First-principles data

| Formula | Symmetry | Case | Functional | Remark | Result | expt. |
|---|---|---|---|---|---|---|
| Bi2TiO5 | Cmc21 | start: r²SCAN, carriers: electrons | G0W0 from r²SCAN, with spin-orbit coupling where it matters, at 300 K | - | density-of-states mass of the electrons by G0W0 0.37 mₑ | - |
| RbGeF3 | R3m | - | r²SCAN | - | energy of formation -2.57 eV/atom | - |
| AuAlTe2 | I-42d | temperature: 300 | Boltzmann equation in r²SCAN+rVV10 | - | mean width of the phonons, as a share of their frequency, at 300 K by the Boltzmann equation in r2SCAN 12.99 % | - |
| LiLuSn | F-43m | temperature: 300, bands: hse06, carriers: holes, doping: 19 | strained cells' stresses (r²SCAN) | - | longitudinal modulus, as AMSET was given it 74 GPa | - |
| cubic ReO3 | Pm-3m | (111) surface | r²SCAN | - | surface energy 0.87 J/m2 | - |
| YThO2N | Ibca | - | r²SCAN | - | volume 16.6 Å³/atom | - |
| Pb3BiTe2 | I4/mmm | - | r²SCAN+rVV10 | - | shear modulus 23 GPa; Young's modulus 59 GPa | - |
| LiCaN | P21/c | temperature: 300 | Boltzmann equation in PET-MAD, on a structure that the potential relaxed and DFT didn't | - | share of the lattice thermal conductivity that is tunnelling between modes at 300 K by the Boltzmann equation in a learned potential 33.10 %; share of the heat-carrying phonons' scattering that is by four-phonon collisions at 300 K by the Boltzmann equation in a learned potential 10.1 %; free path beyond which half of the heat is carried at 300 K by the Boltzmann equation in a learned potential 9.5 nm; lattice thermal conductivity along a at 300 K by the Boltzmann equation in a learned potential 1.68 W/(m K); lattice thermal conductivity along b at 300 K by the Boltzmann equation in a learned potential 2.39 W/(m K); lattice thermal conductivity along c at 300 K by the Boltzmann equation in a learned potential 2.06 W/(m K) | - |
| MgNb2N3 | P63/mcm | - | r²SCAN, with independent particles | - | film's extinction coefficient k at 248 nm 1.65; film's refractive index n at 248 nm 2.72 | - |
| VO2F | Cc | - | r²SCAN | - | electronic permittivity 4.90; lowest optical vibration at Γ 83 cm⁻¹; highest vibration at Γ, with the longitudinal shift 1048 cm⁻¹; mean frequency of the polar vibrations 197 cm⁻¹ | - |
| LuAlO3 | P63/mmc | - | HSE06 | without LO-TO splitting | top optical phonon 858 cm-1 | - |
| Pm7Mn9O28 | Cm | - | r²SCAN+U | - | volume 11.5 Å³/atom | - |
| Tl2Ti2O7 | P21/c | - | r²SCAN with the gap of HSE06, with independent particles | - | film's extinction coefficient k at 248 nm 1.44; film's refractive index n at 248 nm 3.04 | - |
| KB3Se5 | P21212 | - | r²SCAN | - | energy of formation -0.44 eV/atom | - |
| ZnBeTeSe | R3m | temperature: 300 | Boltzmann equation in r²SCAN+rVV10 | - | mean lattice thermal conductivity in r2SCAN with dispersion forces at 300 K 21.9 W/(m K); lattice thermal conductivity in its worst direction at 300 K by the Boltzmann equation in r2SCAN 19.15 W/(m K); ratio of the best direction's lattice thermal conductivity to the worst's at 300 K by the Boltzmann equation in r2SCAN 1.22; mean width of the phonons, as a share of their frequency, at 300 K by the Boltzmann equation in r2SCAN 0.54 %; share of the lattice thermal conductivity that is tunnelling between modes at 300 K by the Boltzmann equation in r2SCAN 0.25 % | - |
| CaZrS3 | Pnma | - | HSE06+D3 | - | energy of formation -2.03 eV/atom | - |
| Li2AgIn2AlTe6 | I-42d | - | HSE06 | - | calculated least direct gap 2.07 eV | - |
| VF4 | Pmna | - | r²SCAN+U+rVV10 | - | largest atomic moment 0.75 μB; magnetisation 0.00 T; lead of parallel spins over the best other order -8 meV per magnetic atom | - |
| HfBeB | P-6m2 | - | r²SCAN+rVV10 | - | bulk modulus 190 GPa | - |
| MgBeMn2Ga4Mo3O16 | P63mc | - | HSE06 | - | net moment 0.00 μB/atom | - |
| alpha-MoB2 | - | - | r²SCAN | - | energy of formation -0.28 eV/atom | formation enthalpy = -96.2 kJ/mol (hexagonal, 298 K) |
| Cs2BiSb | P21/c | temperature: 300 | r²SCAN+rVV10 | - | lattice thermal conductivity along c at 300 K by the Boltzmann equation in r2SCAN 0.27 W/(m K) | - |
| ZrSn2O6 | Cmmm | - | HSE06 | - | calculated least direct gap 3.56 eV; calculated band gap with spin-orbit coupling 3.57 eV | - |
| Zr4P3Te | P-6m2 | spin-orbit: if heavy | Ziman's formula (on r²SCAN's electron-phonon coupling, with PBEsol's spin-orbit correction) | - | rise of the phonon-limited resistivity with temperature at 300 K in r2SCAN, with any correction for spin-orbit coupling 0.373 % per K | - |
| Ag2MgSnTe4 | I-4 | temperature: 300 | Boltzmann equation in r²SCAN+rVV10 | - | mean lattice thermal conductivity at 300 K by the Boltzmann equation in r2SCAN 1.06 W/(m K); lattice thermal conductivity in its worst direction at 300 K by the Boltzmann equation in r2SCAN 1.04 W/(m K); ratio of the best direction's lattice thermal conductivity to the worst's at 300 K by the Boltzmann equation in r2SCAN 1.04; mean width of the phonons, as a share of their frequency, at 300 K by the Boltzmann equation in r2SCAN 4.78 %; share of the lattice thermal conductivity that is tunnelling between modes at 300 K by the Boltzmann equation in r2SCAN 7.45 % | - |
| CuMo2O7 | C2 | - | r²SCAN | - | density 4.48 g/cm³; cohesive energy 5.27 eV/atom | - |
| Ni6SiO8 | Fm-3m | (110) surface plane | r²SCAN | - | surface energy 1.67 J/m2 | - |
| SiC9 | Pnnm | - | r²SCAN+rVV10 | - | energy of formation 0.08 eV/atom | - |
| ordered CaSnTe1.5Se0.5 | P21/m | - | HSE06 | - | calculated band gap 0.75 eV | - |
| In7GeO12 | R-3 | - | r²SCAN | - | energy of formation -1.77 eV/atom | - |
| AgNb6S8 | P-6 | - | PBEsol | - | net moment 0.00 μB/atom | - |
| Be2AlF7 | P312 | - | DD-RSH-CAM | - | calculated band gap 15.87 eV | - |